{"compound": "Pb4SSe2Te", "space_group": "R3m", "system": "(11-20) surface, 8.7 Å film", "method": "DFT-HSE06", "theoretical band gap [eV]": 1.74}